Computed values

When TbZnSn2 (P4/nmm) is calculated with r2SCAN, with independent particles, the extinction coefficient k of the film at 193 nm is 2.20, the real part of the film's complex refractive index at 193 nm is 0.95 and the film thickness required to reach an optical density of 3 at 193 nm is 51 nm. We ran r2SCAN, with independent particles on Sc4CoZn3 (P4/mmm, no. 123) and found that its extinction coefficient k of the film at 193 nm is 2.31 and its real part of the film's complex refractive index at 193 nm is 1.42. When Zr3Co8Cu (R3m, no. 160) is calculated with r2SCAN, with independent particles, the extinction coefficient k of the film at 193 nm is 2.24, the real part of the film's complex refractive index at 193 nm is 1.15 and the film thickness required to reach an optical density of 3 at 193 nm is 50 nm. We ran r2SCAN with the gap of HSE06, with independent particles on magnesium orthovanadate (Cmce, no. 64) and found that its extinction coefficient k of the film at 193 nm is 0.87 and its real part of the film's complex refractive index at 193 nm is 2.12.